DFT results

Formula  Symmetry  Theory  Calculated band gap [eV]
AlRb₂F₅  P4/mmm  DFT-HSE06  8.34
Cd₃SrO₄  Imm2  DFT-r2SCAN  0.62